Simulation summary

Q: What does DFT-r2SCAN give for the (010) surface of AgInHfS3 in Cmcm (22.5 Å film)?
A: The calculated band-gap energy is 0.55 eV.

Task: estimate the DFT-HSE06 result for the (001) surface of inverse trirutile Cr2TeO6 (4.6 Å thick film).
Answer: calculated band-gap energy 2.62 eV

Task: estimate the r2SCAN+D3(BJ) result for the (001) surface of Sb2O3 in Pccn, No. 56 (10.8 Å thick film).
Answer: calculated band-gap energy 2.08 eV
Experimentally, bulk Sb2O3 (orthorhombic, Pccn) has an optical gap of 3.3 eV.

Q: What does DFT-PBEsol give for the (001) surface of Sn2Sr5 in C2/c, No. 15 (8.4 Å thick film)?
A: The calculated band-gap energy is 0.00 eV.

Q: What does DFT-r2SCAN give for Ru16IrCo in C2/m, No. 12?
A: The calculated band-gap energy is 0.00 eV.

Task: estimate the DFT-HSE06 result for NiPd3Sb8 in R-3, No. 148.
Answer: calculated band-gap energy 0.00 eV

Task: estimate the HSE06+D3 result for a freestanding sheet of BiInS in C2/m, No. 12 (thickness 1 layer).
Answer: calculated band-gap energy 1.95 eV

Task: estimate the DFT-PBEsol result for the (010) surface of CoNbHfSi2 in C2/m, No. 12 (7.6 Å thick film).
Answer: calculated band-gap energy 0.00 eV

Task: estimate the DFT-HSE06 result for a (100)-oriented film of Al4CoRu3 (t_film ≈ 8 Å, surface ∥ parent {110}_cubic).
Answer: calculated band-gap energy 0.00 eV

Task: estimate the DFT-PBEsol result for the (100) surface of Ga2MgSiAs4 in I-42m, No. 121 (5.8 Å thick film).
Answer: calculated band-gap energy 0.00 eV

Q: What does DFT-HSE06 give for LaCa3Ge2 in Pmc21, No. 26?
A: The calculated band-gap energy is 0.00 eV.

Q: What does DFT-HSE06 give for IrCo5Ni in I4mm?
A: The calculated band-gap energy is 0.00 eV.

Q: What does PBEsol+DMFT give for the (11-20) surface of NiTeS2 in R-3m (3.4 Å film)?
A: The calculated band-gap energy is 0.00 eV.

Q: What does vdW-DF-C09 give for the (110) surface of IrV2Ti in Ama2, No. 40 (3.9 Å thick film)?
A: The calculated band-gap energy is 0.00 eV.

Task: estimate the DFT-r2SCAN result for Pt5ScSb in P4/mmm, No. 123.
Answer: calculated band-gap energy 0.00 eV

Q: What does DFT-HSE06 give for SnZn3Ca4 in R-3m, No. 166?
A: The calculated band-gap energy is 0.00 eV.

Q: What does HISS give for the (001) surface of Ti6CO2 in Pnnm, No. 58 (4.4 Å thick film)?
A: The calculated band-gap energy is 0.00 eV.

Q: What does HISS give for InLiSe2 in I41/amd, No. 141?
A: The calculated band-gap energy is 1.53 eV.
When InLiSe2 (Pna21) is measured, the band gap is 2.86 eV.

Q: What does HSE12 give for NiNaO2 in Pmmn, No. 59?
A: The calculated band-gap energy is 0.00 eV.

Q: What does DFT-r2SCAN give for the (001) surface of Al5Se8 in F-43m, No. 216 (10.4 Å thick film)?
A: The calculated band-gap energy is 0.00 eV.

Task: estimate the DFT-PBEsol result for a (100)-oriented film of Ni3Sr2 (≈8 Å thick, Sr → Ca substitution at the outermost Sr sites).
Answer: calculated band-gap energy 0.00 eV

Task: estimate the DFT-HSE06 result for the (100) surface of Rh5Nb in Cmmm, No. 65 (7.7 Å thick film).
Answer: calculated band-gap energy 0.00 eV

Task: estimate the DFT-r2SCAN result for the (100) surface of BiAlSr2O6 in I4/m, No. 87 (11.1 Å thick film).
Answer: calculated band-gap energy 0.35 eV

Q: What does HISS give for a (100)-oriented film of Hf2Te (film thickness ~8 Å)?
A: The calculated band-gap energy is 0.00 eV.